formula & symmetry & case & method & remark & result & observed \\
\hline
anatase-type ZrO$_2$ & #141 & in the unit cell of SnO$_2$ & PET-OMAD-S+D3(BJ) (machine-learned potential) & without LO-TO splitting & highest-frequency Γ mode without LO–TO splitting 623 cm⁻¹ & unstrained ZrO2 (monoclinic, P21/c): highest zone-centre phonon = 757 cm⁻¹ (highest Raman-active mode, Raman spectroscopy) \\
ordered W$_{0.25}$Mo$_{0.75}$S$_2$ & #187 & biaxially strained by -2.4% in the (0001) plane, cell otherwise fixed & rVV10 & - & mean nearest-neighbor separation 2.419 Å; distance from sulfur to the closest atom in its first coordination shell 2.417 Å; distance from S to its farthest first-shell neighbor 2.424 Å & - \\
Cu3CoN & R3m & - & PET-OMat-S (machine-learned potential) & - & average volume per atom 12 A^3/atom & - \\
Sr$_2$RuTiO$_6$ & #123 & +0.8% equibiaxial strain in (001) & PBE & - & electronic DOS in a window of about ±0.2 eV centered on the Fermi energy 0.363 states/eV per atom; spin polarization near the Fermi level 19.91 %; energy relative to the unstrained structure 1.573 meV/atom; average in-plane stress (tensile positive) 2.766 GPa & - \\
Na3TlCoO3 & Cc & - & PBE+U & - & E$_f$ -1.3 eV atom⁻¹ & - \\
NbMo$_2$CrN$_4$ & #10 & +3% equibiaxial strain in (100) & MACE-MPA-0 (machine-learned potential) & - & average volume per atom 10 A^3/atom & - \\
Fe4Ni & R-3m & at 6 GPa & r2SCAN & - & total magnetic moment per atom 2.4 Bohr magnetons per atom & Fe0.8Ni0.2 (alloy) at ambient pressure: saturation moment per atom = 2.22 μB \\
Mg$_2$Cu$_3$O$_5$ & #44 & - & PBEsol & - & total magnetic moment per atom 0.3 Bohr magnetons per atom & - \\